First-principles data

PBEsol run on RbO in Immm finished: directionally averaged hole effective mass (harmonic mean) = 2.466 mₑ, Hill-averaged shear modulus GH = 11.07 GPa, Hill Young's modulus EH = 29.48 GPa, ν (Hill average) = 0.332, longitudinal sound speed in the polycrystalline material = 3.364 km s⁻¹